1. melt-quenched amorphous InGaZnO$_4$ (quench rate 3 K/ps), O atom (bonded to 1 In and 3 Ga; 2.95 Å from the defect) at interstitial H (charge -1; as H on metal; nearest metals Ga at 1.6 Å, In at 2.1 Å, Zn at 2.6 Å, Zn at 3.2 Å and Zn at 3.3 Å): r²SCAN (remark: not checked against measurements; a learned potential made the glass; usually not the lowest form at this charge; includes a lasting rearrangement of the glass; without the cell's charged background, about 0.2 eV higher per unit of positive charge; with the core hole its sign may differ) initial-state O 1s binding-energy shift (relative to its element's mean in the defect-free film) -0.10 eV, initial-state O 1s binding-energy shift (relative to the same atom without the defect) 0.14 eV